crystal; symmetry; case; method; result
Hf5MoSi4; P4/m; -; SCAN; calculated E_gap 0.0 eV
Cu2SiSe4; I-42m; S substituting for Se, 1 in 20; HISS; density of states within about 0.4 eV of the Fermi energy 0.583 states/eV per atom